Calculations on ZnF2 (Fm-3m, No. 225) with r2SCAN meta-GGA yield a ρ of 5.54 g cm⁻³, a signed distance to the hull of all other phases (positive above) of 128 meV atom⁻¹ and a cohesive energy of 3.54 eV atom⁻¹. Measurements on ZnF2 (P42/mnm) find a cohesive energy of 3.63 eV per atom (heats of formation). Measurements on ZnF2 (tetragonal, P42/mnm) find a density of 4.9 g/cm³.
With r2SCAN meta-GGA, we obtain for Zn5Cu2Pt13 (P2/m, No. 10) a ρ of 17.22 g cm⁻³, a signed distance to the hull of all other phases (positive above) of 29 meV atom⁻¹, a cohesive energy of 4.81 eV atom⁻¹ and a N(EF) of 0.57 per eV per atom.
Calculations on SnTi3N2 (P63/mmc, No. 194) with r2SCAN meta-GGA yield a ρ of 6.37 g cm⁻³, a signed distance to the hull of all other phases (positive above) of 34 meV atom⁻¹, a cohesive energy of 5.88 eV atom⁻¹ and a N(EF) of 0.60 per eV per atom.
With r2SCAN meta-GGA, we obtain for Pd2As3Se (P21, No. 4) a ρ of 7.62 g cm⁻³, a signed distance to the hull of all other phases (positive above) of 10 meV atom⁻¹, a cohesive energy of 3.58 eV atom⁻¹ and a N(EF) of 0.41 per eV per atom.
With r2SCAN meta-GGA, we obtain for PdLaGe (I41md, No. 109) a ρ of 7.60 g cm⁻³, a signed distance to the hull of all other phases (positive above) of 7 meV atom⁻¹, a cohesive energy of 4.98 eV atom⁻¹ and a N(EF) of 0.55 per eV per atom.
Calculations on Sn2GaNi2 (P-3m1, No. 164) with r2SCAN meta-GGA yield a ρ of 8.41 g cm⁻³, a signed distance to the hull of all other phases (positive above) of 150 meV atom⁻¹, a cohesive energy of 3.84 eV atom⁻¹ and a N(EF) of 0.53 per eV per atom.
With r2SCAN meta-GGA, we obtain for hP12-WB2 a ρ of 12.45 g cm⁻³, a cohesive energy of 7.12 eV atom⁻¹ and a N(EF) of 0.25 per eV per atom. In experiments on WB2 (hexagonal), the density is 12.75 g/cm³.
Calculations on NaCdPO4 (Fdd2) with r2SCAN+rVV10 yield a ρ of 3.02 g cm⁻³, a signed distance to the hull of all other phases (positive above) of 342 meV atom⁻¹ and a cohesive energy of 4.39 eV atom⁻¹.
Calculations on SrGeTeO6 (P312, No. 149) with r2SCAN meta-GGA yield a ρ of 5.25 g cm⁻³, a signed distance to the hull of all other phases (positive above) of -58 meV atom⁻¹ and a cohesive energy of 4.75 eV atom⁻¹.
Calculations on monoclinic BiBa2SbO6 with r2SCAN meta-GGA yield a ρ of 7.41 g cm⁻³, a signed distance to the hull of all other phases (positive above) of -42 meV atom⁻¹ and a cohesive energy of 4.83 eV atom⁻¹.
With DFT (PBEsol), we obtain for Pt2IrBa2 (Cmce, No. 64) a ρ of 11.76 g cm⁻³ and a N(EF) of 0.87 per eV per atom.
With r2SCAN meta-GGA, we obtain for calcite CaCO3 (R-3c) a ρ of 2.71 g cm⁻³, a signed distance to the hull of all other phases (positive above) of -223 meV atom⁻¹ and a cohesive energy of 6.08 eV atom⁻¹. When it is measured, the density is 2.711 g/cm³ (calcite, X-ray density) and the cohesive energy is 5.916 eV per atom.
Calculations on Cd2MgI6 (P-31m, No. 162) with r2SCAN+rVV10 yield a ρ of 5.27 g cm⁻³, a signed distance to the hull of all other phases (positive above) of 3 meV atom⁻¹ and a cohesive energy of 2.34 eV atom⁻¹.
Calculations on Heusler LuPd2In (Fm-3m) with r2SCAN meta-GGA yield a ρ of 11.29 g cm⁻³, a signed distance to the hull of all other phases (positive above) of -50 meV atom⁻¹, a cohesive energy of 4.62 eV atom⁻¹ and a N(EF) of 0.43 per eV per atom.
Calculations on orthorhombic BaF2 (Pnma) with r2SCAN meta-GGA yield a ρ of 5.43 g cm⁻³, a signed distance to the hull of all other phases (positive above) of 20 meV atom⁻¹ and a cohesive energy of 5.43 eV atom⁻¹. When it is measured, the density is 5.409 g/cm³ (orthorhombic). When BaF2 (Fm-3m) is measured, the cohesive energy is 367.4 kcal/mol, or 5.311 eV per atom.
Calculations on Zr2ON2 (C2/m, No. 12) with r2SCAN meta-GGA yield a ρ of 6.18 g cm⁻³, a signed distance to the hull of all other phases (positive above) of 58 meV atom⁻¹ and a cohesive energy of 7.11 eV atom⁻¹.
Calculations on Ba2PdTl (Fm-3m) with r2SCAN meta-GGA yield a ρ of 7.18 g cm⁻³, a signed distance to the hull of all other phases (positive above) of 188 meV atom⁻¹, a cohesive energy of 2.94 eV atom⁻¹ and a N(EF) of 1.01 per eV per atom.
With r2SCAN+rVV10, we obtain for VZrGe (I4/mmm, No. 139) a ρ of 7.10 g cm⁻³ and a N(EF) of 0.48 per eV per atom.
With rev-vdW-DF2, we obtain for alpha-GeSe (Pnma) a ρ of 5.27 g cm⁻³ and a signed distance to the hull of all other phases (positive above) of 31 meV atom⁻¹. In the lab, it shows a density of 5.6 g/cm³ (orthorhombic, 298 K).
With r2SCAN+rVV10, we obtain for MoTiLi2O6 (R3, No. 146) a ρ of 4.26 g cm⁻³, a signed distance to the hull of all other phases (positive above) of 31 meV atom⁻¹ and a cohesive energy of 5.74 eV atom⁻¹.
Calculations on rock-salt ZrO with DFT (PBE) yield a ρ of 7.34 g cm⁻³, a signed distance to the hull of all other phases (positive above) of 352 meV atom⁻¹, a cohesive energy of 6.92 eV atom⁻¹ and a N(EF) of 0.48 per eV per atom.
Calculations on InScRb2O4 (P-3m1, No. 164) with r2SCAN meta-GGA yield a ρ of 5.44 g cm⁻³, a signed distance to the hull of all other phases (positive above) of 4 meV atom⁻¹ and a cohesive energy of 4.74 eV atom⁻¹.
With r2SCAN meta-GGA, we obtain for Ga2CdO4 (Pnma, No. 62) a ρ of 7.33 g cm⁻³, a signed distance to the hull of all other phases (positive above) of 38 meV atom⁻¹ and a cohesive energy of 4.41 eV atom⁻¹. In the lab, Ga2CdO4 (spinel, Fd-3m) shows a density of 6.62 g/cm³ (X-ray density).
With r2SCAN+rVV10, we obtain for KAg2TaS4 (I-42m) a ρ of 4.82 g cm⁻³, a signed distance to the hull of all other phases (positive above) of 28 meV atom⁻¹ and a cohesive energy of 4.33 eV atom⁻¹.